| Formula | Functional | Oxygen-carbon distance in the activated complex (bond being broken) [Å] | TS imaginary mode frequency with a frozen slab (absolute value) [cm^-1] | Total net Bader charge of the adsorbed species in the TS geometry [e] | ZPE(TS) − ZPE(reactant state) [eV] |
|---|---|---|---|---|---|
| Rh(100)-mediated cleavage of adsorbed cyclo[CH(O)CHCHCHCH] into surface-bound C5H5 and O fragments | rev-vdW-DF2 | 2.01 | 376 | -0.76 | -0.10 |